Computed values

Crystal, Symmetry, Functional, Result
LaY3In4O12, Pm, PBEsol, static dielectric constant κ 31
Mg3HgS4, P-43m, r²SCAN, static dielectric constant κ 8
ordered Fe2Sb0.5As0.5, Imma, BLYP, average DOS within approximately ±0.4 eV of the Fermi level 0.880 states/eV per atom; electron spin polarization in an energy window around E_F -23.46 %; max. atomic spin moment m_s 2.517 μ_B
Rh3Cu6In2Sn, C2/m, LDA, average DOS within approximately ±0.4 eV of the Fermi level 0.312 states/eV per atom